Simulation summary

Calculations on ErFe4Si2 (Pnnm) with r2SCAN yield a density of 7.57 g/cm³, an energy above competing phases of 15 meV/atom and a states at Fermi level of 0.41 per eV per atom.
With r2SCAN, we obtain for K2Ba3Nb2Re2O13 (Cmcm) a density of 6.90 g/cm³, an energy above competing phases of 55 meV/atom, a cohesive energy of 5.90 eV/atom and a states at Fermi level of 0.07 per eV per atom.
With r2SCAN, we obtain for Mg2Rh5ZnB2 (P4/mbm) a density of 8.53 g/cm³, an energy above competing phases of -74 meV/atom, a cohesive energy of 5.08 eV/atom and a states at Fermi level of 0.30 per eV per atom.
With r2SCAN, we obtain for Ca2OSe (C2/m) a density of 3.57 g/cm³, an energy above competing phases of 159 meV/atom and a cohesive energy of 5.00 eV/atom.
With r2SCAN+rVV10, we obtain for CuMn4SbTe3 (Cm) a density of 5.68 g/cm³, an energy above competing phases of 123 meV/atom and a cohesive energy of 3.45 eV/atom.
With r2SCAN+rVV10, we obtain for LaY2P3 (C2/m) a density of 4.66 g/cm³ and an energy above competing phases of 19 meV/atom.
With r2SCAN, we obtain for SrCaAu2As2 (Imm2) a density of 7.72 g/cm³, an energy above competing phases of 83 meV/atom, a cohesive energy of 3.69 eV/atom and a states at Fermi level of 0.25 per eV per atom.
With r2SCAN, we obtain for Cu2SiO3 (Cmc21) a density of 4.71 g/cm³, an energy above competing phases of 149 meV/atom and a cohesive energy of 5.11 eV/atom.